Calculations on the (151) surface of Sc2Cu3Al5 [Cmc21, No. 36] with r²SCAN yield a surface energy γ of 1.64 J/m^2.

Calculations on Zr4Al2S [Amm2, No. 38] with r2SCAN+rVV10 yield a mean atomic volume of 20.1 Å3/atom.

Calculations on Ba2PdZn [Amm2, No. 38] with r2SCAN+rVV10 yield an E_f of -0.40 eV atom⁻¹.

Calculations on Au4GeO4 [P42/n, No. 86] with AMSET without the carriers' screening of phonons (r2SCAN's bands fitted to HSE06's, with spin-orbit coupling) yield a relative contribution of polar optical phonons to hole scattering in the pure crystal at 600 K of 77 %, a p-type power factor anisotropy at 600 K (AMSET, best-axis peak over worst-axis value at the same doping) of 2.6, a maximum p-type power factor along the best axis at 600 K from AMSET of 14.2 μW/(cm K²), a hole conductivity σ_p from AMSET (10¹⁹ holes/cm³, 600 K) of 10 S/cm and a μ_h (p = 10¹⁹ cm⁻³, 600 K, AMSET) of 6 cm²/Vs.

With r2SCAN+U, we obtain for CoPtAsO6 [P312, No. 149] a density of 8.42 g/cc and a signed distance to the hull of all other phases (positive above) of 189 meV/atom.

With r2SCAN+U, we obtain for KBaCoF6 [F-43m, No. 216] a calculated smallest direct band-gap energy E_g,dir of 3.85 eV.

With r²SCAN, we obtain for CrAs [P63/mmc] an elastic shear modulus of 67 GPa and a Young's modulus of 166 GPa.

Calculations on Ba3Fe2TiO8 [Ama2, No. 40] with r2SCAN+U yield a K_0 of 109 GPa.